First-principles data

We ran HSEsol on Be<sub>3</sub>La<sub>2</sub>Sb<sub>4</sub> (space group P-6m2) and found that its calculated band gap is 0.00 eV.